First-principles data

the transition state of the gas-phase reaction Ru(chd)(CO)2 + Si(OOH)(OSiH3)3 → RuH(OOSi(OSiH3)3)(chd)(CO)2, singlet path; second reactant: a molecular model of a hydroperoxide; surface modeled: silica; chd: 1,3-cyclohexadiene
functional: ωB97X-D3(BJ)
distance between the H and O atoms of the bond being broken: 1.45 angstrom
MBO of the breaking H–O bond: 0.24
length of the developing ruthenium–hydrogen bond: 1.61 angstrom
Mayer bond order of the developing ruthenium–hydrogen bond: 0.59
length of the developing ruthenium–oxygen bond: 2.18 angstrom
Mayer bond order of the developing ruthenium–oxygen bond: 0.38

reactant complex of the gas-phase reaction Mo(MeCp)(CO)(NO) + HOSiH2OSiH2OH → MoH(OSiH2OSiH2OH)(MeCp)(CO)(NO), singlet; second reactant: a molecular model of a pair of neighbouring silanols; surface modeled: silica
functional: ωB97X-D3(BJ)
scissile H–O bond distance: 0.97 angstrom
MBO of the H–O bond that breaks in the reaction: 0.91
distance between the Mo and H atoms that become bonded in the reaction: 3.76 angstrom
Mo–H Mayer BO (bond made in the reaction): 0.00
distance between the Mo and O atoms that become bonded in the reaction: 3.37 angstrom
Mo–O Mayer BO (bond made in the reaction): 0.00

pre-reaction complex of the gas-phase addition RuOF4 + CH3OH → Ru(CH3O)(OH)F4, spin-zero state
functional: ωB97X-D3(BJ)
scissile H–O bond distance: 0.97 angstrom
MBO of the H–O bond that breaks in the reaction: 0.93
distance between the Ru and O atoms that become bonded in the reaction: 2.17 angstrom
Ru–O Mayer BO (bond made in the reaction): 0.45
distance between the H and O atoms that become bonded in the reaction: 3.19 angstrom
H–O Mayer BO (bond made in the reaction): 0.00

gas-phase reaction Ru(tmm)(CO)2 + Si(OH)(CH3)(OSiH3)2 → RuH(OSi(CH3)(OSiH3)2)(tmm)(CO)2, second reactant: a molecular model of a silanol beside a methyl; surface modeled: a low-k organosilicate; tmm: trimethylenemethane
functional: ωB97X-D3(BJ)
remark: a species has a lower, rearranged form; a species is a high-lying triplet, not what would really form
distance in the product between the formerly bonded H and O atoms: 2.89 angstrom
H–O Mayer bond order in the product (broken bond): 0.00
distance between the newly bonded Ru and H atoms in the product: 1.59 angstrom
Mayer bond order between the newly bonded Ru and H atoms in the product: 0.86
distance between the newly bonded Ru and O atoms in the product: 2.01 angstrom
Mayer bond order between the newly bonded Ru and O atoms in the product: 0.60